## (2×2)-O/Ru(0001) with 1/4 ML of O at hcp sites, HfCl4 adsorbed on a full inhibitor layer of butanethiol (bound by BuSH → C4H9S* + ½ H2; 5.7 per nm²), 10 Pa gas pressure, 1.76 nm² cell
transition-state theory on rev-vdW-DF2//r2SCAN+rVV10 results
remark: not checked against measurements; with estimated vibrations
common logarithm of the fraction of sites occupied by the intact molecule at equilibrium at 250 °C, disregarding reactions: -10.7